First-principles data

Task: estimate the DFT (PBEsol) result for AsBeCaH [P3m1, no. 156].
Answer: calculated minimum direct band gap 1.952 eV

Q: What does HSE12 give for CrSe4Te2W2 [P3m1, no. 156] (remark: not the ground state; doubtful)?
A: The calculated minimum direct band gap is 1.443 eV.